DFT results

Compound  Space group  System  Method  Resistivity times mean free path, ρλ (along c) [10⁻¹⁶ Ω m²]
tetragonal Mo-Pt-Zn compound MoPtZn  P4mm, tetragonal  -  r2SCAN  16.45
Ag2AuSn2  P3m1  -  r2SCAN  19.93
hexagonal Mg-Sn compound MgSn  P-6m2, hexagonal  -  PBEsol  8.036
ε-titanium monoxide  -  -  r2SCAN  58.15
tetragonal Mo-Cu compound MoCu4  I4/mmm, tetragonal  -  r2SCAN  17.03
tetragonal CaAuSi (calcium gold silicide)  P4/nmm, tetragonal  -  r2SCAN  32.33
Ti4WRu  P4/mmm  -  PBEsol  13.01
tetragonal Na-Ga compound NaGa4  I4/mmm, tetragonal  -  PBEsol  52.30
tetragonal Nb-Cu compound Nb5Cu  P4/mmm, tetragonal  -  r2SCAN  11.84
rhombohedral ordered Ti0.2Zr0.8  R-3m, rhombohedral  -  r2SCAN  8.499
ScZr4Cu  P4/mmm  -  PBEsol  29.92
trigonal Ti-Zn-Ga compound Ti3Zn2Ga  P-3m1, trigonal  -  r2SCAN  14.16
tetragonal Cd-Pt-Ag compound Cd2PtAg  P4/mmm, tetragonal  on the lattice of Mg2PtAg  PBEsol  8.775
YPdZnGe2  I-4m2  on the lattice of YPdZnSi2  r2SCAN  22.39
GaZn5  P-3m1  -  PBEsol  7.505
trigonal Pt3Si2 (platinum silicide)  P-3m1, trigonal  on the lattice of Ir3Si2  PBEsol  8.190